scalar-relativistic PBE0 gives a pair of neutral N and Ni atoms in vacuum (lowest electronic state found, classical scattering by the repulsive part of the potential, by centre-of-mass energy) (remark: not checked against measurements) a momentum-transfer cross section (at 100 eV) of 1.89 Å², a momentum-transfer cross section (at 300 eV) of 1.11 Å², a momentum-transfer cross section (at 1000 eV) of 0.557 Å² and a momentum-transfer cross section (at 3000 eV) of 0.237 Å².
scalar-relativistic PBE0 predicts that a pair of neutral Cl and Ba atoms in vacuum (lowest electronic state found, classical scattering by the repulsive part of the potential, by centre-of-mass energy) (remark: not checked against measurements) has a momentum-transfer cross section (at 100 eV) of 4.91 Å², a momentum-transfer cross section (at 300 eV) of 2.90 Å², a momentum-transfer cross section (at 1000 eV) of 1.41 Å² and a momentum-transfer cross section (at 3000 eV) of 0.680 Å².